Simulation summary

Ca1 Co1 Cu1 Ge2 (space group I-4m2) by GGA-PBEsol → a 4.023 Å, c-axis lattice parameter 10.09 Å
Fe1 Mn3 Si4 (space group R3) by GGA-PBEsol → a 6.304 Å, c-axis lattice parameter 7.689 Å
As1 F1 O1 (space group Cc), phosphorus at the arsenic position, 1 of 12 replaced by r2SCAN+rVV10 → a 4.558 Å, b-axis length 9.163 Å, c-axis lattice parameter 4.556 Å, mean distance between the dopant and its 3 nearest neighbours 1.624 Å, change in average atomic volume -0.199 %
CoB2O4 (space group C2/c), Ga substituting for Co, 25% Ga by r²SCAN (remark: not the ground state) → a 9.354 Å, b-axis length 5.524 Å, c-axis lattice parameter 4.406 Å, mean distance between the dopant and its 6 nearest neighbours 2.044 Å, change in average atomic volume 0.542 %
H1 S1 Sc1 (space group P-6m2) by HSE → a 3.490 Å, c-axis lattice parameter 3.508 Å, density 3.501 g/cc, ⟨d_NN⟩ 2.234 Å, closest atom–atom distance 2.015 Å
Ir1 V7 (space group Im-3m) by r²SCAN → a 5.958 Å, density 8.618 g/cc, ⟨d_NN⟩ 2.580 Å, average distance from Ir to its 8 nearest neighbors 2.580 Å
NbW3Se5Te3 (space group P3m1), N substituting for Se (site 3 of 5), 1 in 15 by r2SCAN+rVV10 → a 3.373 Å, c-axis lattice parameter 27.36 Å, mean distance between the dopant and its 3 nearest neighbours 2.010 Å, change in average atomic volume -1.251 %
CoP2O7 (space group C2), N substituting for O (site 1 of 4), 1 in 21 by r²SCAN → a 6.381 Å, b-axis length 7.614 Å, c-axis lattice parameter 4.372 Å, mean distance between the dopant and its 2 nearest neighbours 1.640 Å, change in average atomic volume -7.948 %
A15 Nb3Al (space group Pm-3n), Au substituting for Al, 1 in 8 by r²SCAN → a 5.188 Å, mean distance between the dopant and its 12 nearest neighbours 2.935 Å, change in average atomic volume 0.304 %
As2 Ca1 Ta1 (space group R-3m), silicon at the arsenic position, 1 of 14 replaced by r²SCAN → a 3.781 Å, c-axis lattice parameter 20.45 Å, mean distance between the dopant and its 6 nearest neighbours 2.735 Å, change in average atomic volume 0.035 %
La2 Ni4 Pd1 Sb3 (space group P-4m2) by r²SCAN → a 4.371 Å, c-axis lattice parameter 10.16 Å
Cd1 Hg5 S2 Te4 (space group P3m1) by r²SCAN → a 4.501 Å, c-axis lattice parameter 22.05 Å